Task: estimate the r2SCAN ΔSCF on r2SCAN+rVV10 geometries result for a surface Si atom (bonded to O, Si and 2 Ge; 1.6 Å below the surface's top heavy atom; one of 2 alike) of Si0.5Ge0.5(100) with Si–OH and Ge–H on every dimer, alternating sides along the dimer row (remark: one random arrangement of the alloy).
Answer: binding energy Eb of the silicon 2p3/2 level with respect to the vacuum level on a scale anchored to one measured peak 104.53 eV, binding energy offset of the silicon 2p3/2 photoemission peak from the substrate's own peak 0.89 eV, initial-state contribution to the Si 2p3/2 core-level shift relative to the substrate peak 0.51 eV and final-state contribution to the Si 2p3/2 core-level shift relative to the substrate peak 0.38 eV

Q: What does HSE06 ΔSCF on r2SCAN geometries give for interstitial F in alpha-quartz SiO2 (P3221) (charge -1, atom: O with 2 Si at 1.58 to 1.73 Å, 3.4 Å from the defect) (remark: such values missed their lab check)?
A: The O 1s binding energy shift with respect to the pristine bulk is -2.30 eV.

Q: What does DFT-r2SCAN give for Si substituting for Ti at the coincidence interface of C54 TiSi2(001) with Ti-terminated TiN(111) (1 antisite/1.38 nm², supercell matching 7:19 surface cells, rotation θ = 4.2°, ε(TiN) = -3.1%, -3.6%, with a < b < c) (remark: this method missed its lab check; an idealized interface, with no sites tried inside the TiN; the host has moments that may be an artifact; the interface was relaxed in a higher electronic state; the conductor would break within itself first)?
A: The antisite-induced change in W_sep per atom, Rice–Wang thermodynamic model, antisite on the TiN fracture surface (negative if embrittling) is -0.30 eV and the change in work of separation normalized by interface area, antisite atom on the TiN fracture surface is -0.03 J m⁻².

Q: What does a mean-field microkinetic model on optB88-vdW//rev-vdW-DF2 (worse than guessing on published processes) give for thermal ALD of Rh on Rh(211) from Rh(acac)(CO)2, then SiH4 (doses: 10 Pa for 2 s then 100 Pa for 10 s, with 5 s purges, acac: acetylacetonate) (remark: this model missed its lab check; every site acts as a step edge in the model; the precursor already loosens a ligand as it lands; the model has no sink for the precursor's carbon, so any that stays limits growth; saturation is unsure, as dense layers rebuild the surface; no growth of Rh, with solid Si favoured; that may be false, as this functional puts deposition too far uphill)?
A: The net Rh loading per cycle at T = 100 °C is 0.00 atoms/nm², the net Rh loading per cycle at T = 200 °C is 0.00 atoms/nm², the net Rh loading per cycle at T = 300 °C is 0.00 atoms/nm² and the net Rh loading per cycle at T = 400 °C is 0.00 atoms/nm².

Q: What does HSE06-D3(BJ)//r2SCAN+rVV10 give for the etch step (*Si)3Si(OH) + H2O(g) + H2O(g) → (*Si)2Si(OH)2 + *SiH + H2O(g) (H2O breaking the Si-Si back bond, with a second H2O as the proton's relay) on H/Si(111) at a coverage of one H on every top-layer Si atom (lateral cell size: 1.15 nm²) (remark: r2SCAN+rVV10 missed its lab check on barriers)?
A: The activation energy Ea with respect to the adsorbed reactant state is 2.62 eV, the transition-state energy relative to the separated reactants is 1.76 eV and the reverse activation energy relative to the adsorbed products is 1.97 eV.

Task: estimate the DFT-r2SCAN result for an In atom (bonded to 5 O; 3.60 Å from the defect) at interstitial H (charge +1; as a hydroxyl; nearest metals Zn at 2.4 Å, In at 2.8 Å, Zn at 2.8 Å, Zn at 2.8 Å and In at 2.9 Å) in amorphous In-Zn-O with In:Zn = 1:5 (remark: such values missed their lab check, which had only other elements; a learned potential made the glass; includes a lasting rearrangement of the glass).
Answer: quadrupole coupling constant C_Q of ¹¹⁵In -171 MHz and asymmetry ηQ of the quadrupole coupling tensor 0.20

Q: What does DFT-r2SCAN give for a vacancy on Zn's site in wurtzite ZnO (P63mc) (charge -2) (remark: a lower structure may have been missed; this charge state may not be the stable one)?
A: The distance of the 3 nearest-neighbour O atoms from the vacant lattice site is 2.16 Å and the distance of the 4th nearest oxygen atom from the vacant lattice site is 2.36 Å.

Task: estimate the ωB97M(2) with measured sublimation enthalpies and rev-vdW-DF2's formation energy of the solid result for the reaction Ru(acac)3(g) + 6 Al(C2H5)3(g) → RuAl6(s) + 3 CH3CHCHC(CH3)O(g) + 27/2 C2H4(g) + 9/2 C2H6(g) + 3 H2O(g) (acac: acetylacetonate) (remark: the same calculation in ωB97M-V missed its lab check).
Answer: heat of reaction at 298 K (ΔH) 5.16 eV

Q: What does RPBE//r2SCAN+rVV10 give for the reaction Cu* + HCl(g) + NH3(g) → CuCl(NH3)(g) + 0.5 H2(g) at the added Cu atom (originally bonded to 3 Cu) on adatom-bearing Cu(111) (in-plane supercell area: 1.37 nm2) (remark: not checked against measurements)?
A: The overall reaction energy, normalised to the number of atoms removed is -0.78 eV.

Task: estimate the r2SCAN-D4//ωB97X-D3(BJ) result for gaseous BMe3(AsH3) (name: (arsine)trimethylboron) (remark: not checked against measurements).
Answer: first vertical ionization energy 9.54 eV, adiabatic ionization energy (AIE) 8.70 eV, adiabatic EA (anion relaxes to weakly associated fragments) 0.47 eV and VDE of the anionic complex of weakly interacting fragments 2.27 eV

Task: estimate the DFT-HSE06 result for I substitutional at the Se site of freestanding single-layer InSe (remark: depends on the cell's size; a lower bound, as the guest's own compounds aren't counted; not checked against measurements).
Answer: formation energy of the neutral defect (In-rich, I from solid I) 0.31 eV and formation energy of the neutral defect (Se-rich, I from solid I) 1.60 eV

Task: estimate the r2SCAN with half a core hole result for an O atom (of a hydroxyl; neighbours Zn at 1.98 Å (which has 4 O), In at 2.20 Å (6 O), In at 2.46 Å (6 O); H at 0.980 Å; 0.98 Å from the defect) at interstitial H (charge +1; as a hydroxyl; nearest metals Zn at 2.4 Å, In at 2.7 Å, In at 2.9 Å, Zn at 2.9 Å and In at 2.9 Å) in non-crystalline InGaZnO4 (broadened by 1 eV, energy scale aligned to the experimental peak of ZnO) (remark: not checked against measurements; a learned potential made the glass; includes a lasting rearrangement of the glass).
Answer: oxygen K-edge photoabsorption cross section at peak 1 of 2 1.44 Mb and O K-edge XAS peak cross-section (peak 2 of 2) 0.46 Mb